Calculated properties

When YScGaN3 (space group I4mm) (with the lattice vectors of YScInN3) is calculated with PBEsol (remark: without LO-TO splitting), the top zone-centre optical mode is 584 1/cm.
We ran rigid-ion Morse (force field) on Mg2ZrO4 (space group Fd-3m) (remark: without LO-TO splitting) and found that its top zone-centre optical mode is 907 1/cm.
We ran PET-OMAD-S (machine-learned potential) on a two-dimensional structure of ordered InSe0.5S0.5 (remark: without LO-TO splitting) and found that its top zone-centre optical mode is 272 1/cm.
We ran EAM (force field) on Fe2Pt2PdNi (space group Cm) (remark: without LO-TO splitting) and found that its top zone-centre optical mode is 251 1/cm.
When ordered Hf0.5Zr0.5O2 (space group P-4m2) (biaxial ε_∥ = +1.5%, (001) plane) is calculated with r2SCAN (remark: without LO-TO splitting), the top zone-centre optical mode is 652 1/cm.
We ran PBE on SnZnSSe (space group P3m1) (remark: without LO-TO splitting) and found that its top zone-centre optical mode is 276 1/cm.
When CsAuO2 (space group P6_3/mmc) is calculated with MACE-MPA-0 (machine-learned potential) (remark: without LO-TO splitting), the top zone-centre optical mode is 351 1/cm.
We ran PBE on Ba2SnPbO6 (space group Fm-3m) (biaxial ε_∥ = +1%, (001) plane) (remark: without LO-TO splitting) and found that its top zone-centre optical mode is 648 1/cm.